Computed values

amorphous indium-gallium oxide (1:5 In:Ga), O atom (bonded to 3 Ga; 2.95 Å from the defect) at an O vacancy (charge 0; the missing O was bonded to 3 Ga; nearest metals Ga at 1.4 Å, Ga at 1.8 Å, Ga at 2.2 Å, Ga at 3.4 Å and Ga at 3.4 Å)
functional: LAK on r²SCAN geometries
remark: such values missed their lab check; a learned potential made the glass
quadrupole coupling C_Q of ¹⁷O: 4.35 MHz

amorphous In-Ga-Zn oxide (In:Ga:Zn = 2:1:3), O atom (bonded to 1 In and 2 Ga; 3.46 Å from the defect) at an O vacancy (charge +2; the missing O was bonded to 2 In and 1 Zn; nearest metals In at 2.3 Å, In at 2.5 Å, Zn at 2.8 Å, Ga at 2.9 Å and Ga at 3.0 Å)
functional: LAK on r²SCAN geometries
remark: such values missed their lab check; a learned potential made the glass
quadrupole coupling C_Q of ¹⁷O: 4.47 MHz

amorphous multicomponent oxide with In, Ga and Zn cations in a mole ratio of 10:1:1, O atom (bonded to 4 In; 2.88 Å from the defect) at an O vacancy (charge +2; the missing O was bonded to 2 In and 2 Zn; nearest metals Zn at 2.2 Å, In at 2.3 Å, In at 2.5 Å, Zn at 2.5 Å and In at 3.4 Å)
functional: LAK on r²SCAN geometries
remark: such values missed their lab check; a learned potential made the glass
quadrupole coupling C_Q of ¹⁷O: 1.97 MHz

amorphous In-Zn oxide (In:Zn = 1:1), O atom (bonded to 3 In and 1 Zn at 2.07 to 2.20 Å), defect-free, quenched sample 5
functional: LAK on r²SCAN geometries
remark: such values missed their lab check; a learned potential made the glass
quadrupole coupling C_Q of ¹⁷O: -2.22 MHz